First-principles data

Within PBEsol+DMFT, Ta substituting for Mo (site 4 of 4) in Mo15Co in Pm-3m (1 in 30) is found to have a largest paramagnetic-state d-shell local moment at long times of 1.041 μB and a maximum equal-time d-shell moment of 1.763 μB.
Zn substituting for Mn in B2 NiMn in Pm-3m (6.25% Zn) was studied in PBEsol+DMFT, where its largest paramagnetic-state d-shell local moment at long times equals 3.531 μB and its maximum equal-time d-shell moment equals 3.683 μB.
An O_N center (next to 3 Sc and 3 Ti) in rhombohedral Ti5Sc3N8 in R-3m (dopant: O, 12.5%) was studied in PBEsol+DMFT, where its largest paramagnetic-state d-shell local moment at long times equals 0.114 μB and its maximum equal-time d-shell moment equals 1.418 μB.
tetragonal ZnPtRhTi in I-4m2 was studied in PBEsol+DMFT, where its largest paramagnetic-state d-shell local moment at long times equals 0.092 μB and its maximum equal-time d-shell moment equals 1.564 μB.
Within PBEsol+DMFT, a Ga_Mo center in trigonal VMoSe2Te2 in P3m1 (1 of 4 replaced) is found to have a largest paramagnetic-state d-shell local moment at long times of 0.769 μB and a maximum equal-time d-shell moment of 1.982 μB.
Pd substituting for Fe (next to 8 Fe) in D03 Fe3Ga in Fm-3m (1 in 24) was studied in PBEsol+DMFT, where its largest paramagnetic-state d-shell local moment at long times equals 2.352 μB and its maximum equal-time d-shell moment equals 2.632 μB.
Within PBEsol+DMFT, Ta2CrSe4Te2 in P3m1 (remark: not the ground state) is found to have a largest paramagnetic-state d-shell local moment at long times of 1.687 μB and a maximum equal-time d-shell moment of 2.638 μB.
orthorhombic AlGa2Mn3 in Cmmm was studied in PBEsol+DMFT, where its largest paramagnetic-state d-shell local moment at long times equals 2.731 μB and its maximum equal-time d-shell moment equals 3.090 μB.
half-Heusler NiTmSb was studied in PBEsol+DMFT, where its largest paramagnetic-state d-shell local moment at long times equals 0.029 μB and its maximum equal-time d-shell moment equals 0.950 μB.
A Hf_Ti center in monoclinic Ni2TiTe3 in P21/m (1 of 4 replaced) was studied in PBEsol+DMFT, where its largest paramagnetic-state d-shell local moment at long times equals 0.220 μB and its maximum equal-time d-shell moment equals 1.605 μB.
Within PBEsol+DMFT, CuPbF6 in R-3 is found to have a largest paramagnetic-state d-shell local moment at long times of 0.945 μB and a maximum equal-time d-shell moment of 0.983 μB.
Within PBEsol+DMFT, a neutral Cu vacancy (site 2 of 3) in Cu2O3 in Cmmm (30-atom cell) is found to have a largest paramagnetic-state d-shell local moment at long times of 0.301 μB and a maximum equal-time d-shell moment of 1.011 μB.
Within PBEsol+DMFT, cubic Fe4LaSr3O12 in Im-3m is found to have a largest paramagnetic-state d-shell local moment at long times of 3.905 μB and a maximum equal-time d-shell moment of 4.043 μB.
Within PBEsol+DMFT, tetragonal Fe10B4GaGe in I422 is found to have a largest paramagnetic-state d-shell local moment at long times of 1.362 μB, a maximum equal-time d-shell moment of 2.121 μB and an effective mass enhancement of 3.016.
Within PBEsol+DMFT, monoclinic Cu2Ag3Co in C2/m is found to have a largest paramagnetic-state d-shell local moment at long times of 1.590 μB, a maximum equal-time d-shell moment of 1.828 μB and an effective mass enhancement of 6.955.
orthorhombic Ni3MnFe in Imm2 was studied in PBEsol+DMFT, where its largest paramagnetic-state d-shell local moment at long times equals 3.063 μB and its maximum equal-time d-shell moment equals 3.344 μB.
orthorhombic ZnCu2O3 in Pmmn was studied in PBEsol+DMFT, where its largest paramagnetic-state d-shell local moment at long times equals 0.848 μB and its maximum equal-time d-shell moment equals 0.937 μB.
A Cu_i^0 center in cubic Cr2MgTe4 in Fd-3m (28-atom supercell) was studied in PBEsol+DMFT, where its largest paramagnetic-state d-shell local moment at long times equals 3.567 μB and its maximum equal-time d-shell moment equals 3.746 μB.
Within PBEsol+DMFT, L12 Rh3V is found to have a largest paramagnetic-state d-shell local moment at long times of 0.135 μB, a maximum equal-time d-shell moment of 1.859 μB and an effective mass enhancement of 1.203.
Within PBEsol+DMFT, rhombohedral PtCo3Sc2 in R-3m is found to have a largest paramagnetic-state d-shell local moment at long times of 0.355 μB and a maximum equal-time d-shell moment of 1.483 μB.
monoclinic ordered Zr0.5Ti0.5Te2 in P2/m was studied in PBEsol+DMFT, where its largest paramagnetic-state d-shell local moment at long times equals 0.128 μB and its maximum equal-time d-shell moment equals 1.533 μB.
rhombohedral Ni2PtCo2(10-11) in R-3m (t_film = 4.4 Å) was studied in PBEsol+DMFT, where its largest paramagnetic-state d-shell local moment at long times equals 1.676 μB, its maximum equal-time d-shell moment equals 1.910 μB and its effective mass enhancement equals 4.258.
A Bi_Cu center in tetragonal Cr2CuTe4 in I41/amd (1 of 4 replaced) was studied in PBEsol+DMFT, where its largest paramagnetic-state d-shell local moment at long times equals 3.409 μB and its maximum equal-time d-shell moment equals 3.620 μB.
ScFe4P2 in P42/mnm was studied in PBEsol+DMFT, where its largest paramagnetic-state d-shell local moment at long times equals 0.480 μB, its maximum equal-time d-shell moment equals 1.787 μB and its effective mass enhancement equals 1.605.
Within PBEsol+DMFT, Fe5Co in P-3m1 is found to have a largest paramagnetic-state d-shell local moment at long times of 0.486 μB and a maximum equal-time d-shell moment of 1.894 μB.
Within PBEsol+DMFT, cubic PtRhMnMg(110) in F-43m (t_film = 6.5 Å) is found to have a largest paramagnetic-state d-shell local moment at long times of 4.000 μB and a maximum equal-time d-shell moment of 4.090 μB.
Within PBEsol+DMFT, the (010) surface of Ti6VRh5 in Cmmm (6.4 Å film) is found to have a largest paramagnetic-state d-shell local moment at long times of 0.676 μB, a maximum equal-time d-shell moment of 1.975 μB and an effective mass enhancement of 1.319.
rhombohedral CuNi3(11-20) in R-3m (t_film = 3.7 Å) was studied in PBEsol+DMFT, where its largest paramagnetic-state d-shell local moment at long times equals 0.652 μB, its maximum equal-time d-shell moment equals 1.032 μB and its effective mass enhancement equals 3.612.
Within PBEsol+DMFT, tetragonal GaCoFe in I4mm is found to have a largest paramagnetic-state d-shell local moment at long times of 1.728 μB and a maximum equal-time d-shell moment of 2.278 μB.
A He_i^0 center in tetragonal AlNiTa4 in P4/mcc (24-atom supercell) was studied in PBEsol+DMFT, where its largest paramagnetic-state d-shell local moment at long times equals 0.050 μB and its maximum equal-time d-shell moment equals 1.090 μB.
monoclinic Bi2FeF8 in C2/m was studied in PBEsol+DMFT, where its largest paramagnetic-state d-shell local moment at long times equals 3.914 μB and its maximum equal-time d-shell moment equals 3.925 μB.
tetragonal CuMo in P4/mmm was studied in PBEsol+DMFT, where its largest paramagnetic-state d-shell local moment at long times equals 0.136 μB, its maximum equal-time d-shell moment equals 1.761 μB and its effective mass enhancement equals 1.103.